{"compound": "bare, flat fcc Rh(100) surface", "system": "primitive surface cell", "method": "r2SCAN + Boltzmann transport", "remark": "this method missed its lab check", "drift-momentum loss fraction 1 − p on electron scattering (specular = 0)": 0.425, "one surface's contribution to (ρ − ρ0)d in a thick film [μΩ cm nm]": 2.83, "diffuse scattering fraction 1 - p before relaxation (0 for specular scattering)": 0.435, "thickness-normalized surface resistivity contribution, Δρ·t per surface, thick film, hypothetical perfectly diffuse surface [μΩ cm nm]": 6.66}
{"compound": "O/fcc Cu(100) (ordered, one O atom per 1×1 cell)", "system": "primitive surface cell", "method": "r2SCAN + Boltzmann transport", "remark": "this method missed its lab check; the layer's order was imposed; the layer has no moiré or disorder to scatter from", "drift-momentum loss fraction 1 − p on electron scattering (specular = 0)": 0.003, "one surface's contribution to (ρ − ρ0)d in a thick film [μΩ cm nm]": 0.03}